Computed values

With r2SCAN with HSE06 band edges, we obtain for largely disordered PbPt on amorphous HfO2 with 2 O/nm² between them (remark: a learned potential made the glass; doubtful) an EF − Ev at the interface of 3.02 eV. With r2SCAN with HSE06 band edges, we obtain for AlRu on amorphous HfO2 (remark: a learned potential made the glass; doubtful) an EF − Ev at the interface of 4.073 eV.